* L12 TaRh3 (Pm-3m), (111) top surface, current in that plane and perpendicular to [10-1], single crystal with fully diffuse surfaces: r2SCAN + a Boltzmann size-effect model (remark: not checked against measurements; its bulk resistivity comes from a calculation that missed its lab check) resistivity of a 5 nm wide square wire at 295 K 27.6 μΩ-cm, resistivity of a 10 nm wide square wire at 295 K 18.2 μΩ-cm, resistivity of a 20 nm wide square wire at 295 K 13.2 μΩ-cm
* ZrCo₂Si₂ (I4/mmm), single-crystalline, specularity parameter p = 0, average over crystal orientations: r2SCAN + a Boltzmann size-effect model (remark: not checked against measurements; its bulk resistivity comes from a calculation that missed its lab check) resistivity of a 5 nm wide square wire at 295 K 42.7 μΩ-cm, resistivity of a 10 nm wide square wire at 295 K 28.2 μΩ-cm, resistivity of a 20 nm wide square wire at 295 K 20.9 μΩ-cm, resistivity of a 50 nm wide square wire at 295 K 16.5 μΩ-cm